Simulation summary

Pd-Mn compound PdMn$_{7}$ (Fm$\bar{3}$m, #225) by SevenNet-l3i5 (machine-learned potential) → atomic volume 11.3 A^3/atom